Within DFT (PBE), ruthenium palladium germanide (RuPdGe2) [P2_1, monoclinic] (under biaxial strain of -2.4% in the (001) plane) is found to have a strain-induced change in total energy of 8.920 meV per atom and a mean in-plane normal stress in the tension-positive convention of -4.173 GPa.